{"compound": "Sc6MoO12", "space_group": "R-3", "method": "HSE06", "magnetization M [μB per atom]": 0.00}
{"compound": "Zr2Cu2Zn15", "space_group": "R-3m", "method": "r2SCAN", "magnetization M [μB per atom]": 0.00}
{"compound": "orthorhombic ErIrGe2", "space_group": "No. 71", "method": "r2SCAN", "remark": "4f moments left out", "magnetization M [μB per atom]": 0.00}
{"compound": "pyrochlore Tl2Mn2O7", "expt.": "saturation moment per atom 0.498 μB (pyrochlore)", "method": "r2SCAN", "remark": "the magnetic order is undecided", "magnetization M [μB per atom]": 0.55}
{"compound": "tetragonal Zn2GeS4", "space_group": "No. 82", "method": "r2SCAN", "magnetization M [μB per atom]": 0.00}
{"compound": "orthorhombic NiPdSi2", "space_group": "No. 26", "method": "r2SCAN+rVV10", "magnetization M [μB per atom]": 0.00}
{"compound": "Dy2Tl", "space_group": "Pmmn", "method": "r2SCAN", "remark": "4f moments left out; the magnetic order is undecided", "magnetization M [μB per atom]": 0.29}
{"compound": "monoclinic Mn5PdS8", "space_group": "No. 12", "method": "r2SCANh", "remark": "the magnetic order is undecided", "magnetization M [μB per atom]": 0.00}
{"compound": "monoclinic Ag2ZrF7", "space_group": "No. 15", "method": "r2SCAN+rVV10", "remark": "the magnetic order is undecided", "magnetization M [μB per atom]": 0.10}
{"compound": "monoclinic Be2Si2AsP3", "space_group": "No. 5", "method": "r2SCAN", "magnetization M [μB per atom]": 0.00}
{"compound": "Hg2Ge2AsP3", "space_group": "C2", "method": "r2SCAN", "magnetization M [μB per atom]": 0.00}
{"compound": "tetragonal Pt2ZnGa", "space_group": "No. 123", "method": "r2SCAN+rVV10", "magnetization M [μB per atom]": 0.00}
{"compound": "orthorhombic Mn3Co3Ga2", "space_group": "No. 47", "method": "r2SCAN", "magnetization M [μB per atom]": 1.92}
{"compound": "CdSiAsP", "space_group": "Cc", "method": "r2SCAN", "magnetization M [μB per atom]": 0.00}
{"compound": "K2Ba2O3", "space_group": "R-3m", "method": "r2SCAN", "magnetization M [μB per atom]": 0.00}
{"compound": "perovskite-type PrRh3B", "method": "r2SCAN", "remark": "4f moments left out; the magnetic order is undecided", "magnetization M [μB per atom]": 0.12}
{"compound": "rhombohedral MgSb2Te4", "space_group": "No. 166", "method": "rev-vdW-DF2", "magnetization M [μB per atom]": 0.00}
{"compound": "Sn4As3", "space_group": "R-3m", "method": "r2SCAN", "magnetization M [μB per atom]": 0.00}
{"compound": "FeSbO4", "space_group": "Cmmm", "method": "r2SCAN+U", "magnetization M [μB per atom]": 0.00}
{"compound": "orthorhombic yttrium sesquitelluride (Y2Te3)", "space_group": "No. 70", "method": "HSE06", "magnetization M [μB per atom]": 0.00}
{"compound": "MnAlSiO5", "space_group": "Pnnm", "method": "r2SCAN+U", "magnetization M [μB per atom]": 0.00}
{"compound": "monoclinic Y2O2(O2)", "space_group": "No. 12", "method": "PBE0", "magnetization M [μB per atom]": 0.00}
{"compound": "tetragonal La4Cu", "space_group": "No. 87", "method": "PBEsol", "magnetization M [μB per atom]": 0.00}
{"compound": "orthorhombic La4HgTe3", "space_group": "No. 65", "method": "r2SCAN+rVV10", "magnetization M [μB per atom]": 0.00}